Calculated properties

| Compound | Case | Functional | Remark | on-site force constant of C along the softest direction [eV/Å²] | Intermediate principal value of the onsite force-constant tensor Φii of the carbon atom [eV/Å²] | on-site IFC of C (stiffest axis) [eV/Å²] |
|---|---|---|---|---|---|---|
| indium(III) nitride | C atom occupying an In lattice site (C_{In}), q = +1, C displaced from the lattice site after relaxation | HSE06 | from a small supercell, whose images affect the defect strongly; rough, as an atom is too loosely held to be harmonic | 21.0 | 33.6 | 37.8 |